Simulation summary

Calculations on W3SeO12 in C2 with DFT (r2SCAN) yield an alloy formation enthalpy from the P6322 parent compounds SeO3 and WO3 of 0.387 meV/atom. Calculations on O12 Se3 W1 in C2, no. 5 with DFT (r2SCAN) yield an alloy formation enthalpy from the P6322 parent compounds SeO3 and WO3 of -12.05 meV/atom.